amorphous Ga-Zn-O with Ga:Zn = 1:1, Zn atom (bonded to 4 O; 3.99 Å from the defect) at an O vacancy (charge +2; the missing O was bonded to 1 Ga and 2 Zn; nearest metals Ga at 1.8 Å, Zn at 2.1 Å, Zn at 2.2 Å, Ga at 3.2 Å and Zn at 3.5 Å); HSE06 on r2SCAN geometries (remark: such values missed their lab check; a learned potential made the glass); C_Q(⁶⁷Zn) 21.6 MHz
a-InGaZnO (In:Ga:Zn = 1:1:4), Zn atom (bonded to 3 O; 3.78 Å from the defect) at an O vacancy (charge +2; the missing O was bonded to 1 In, 1 Ga and 1 Zn; nearest metals In at 2.2 Å, Zn at 2.3 Å, Ga at 2.8 Å, Zn at 3.1 Å and Zn at 3.4 Å); r²SCAN (remark: such values missed their lab check; a learned potential made the glass); C_Q(⁶⁷Zn) 52.5 MHz; electric-field-gradient (EFG) asymmetry η 0.38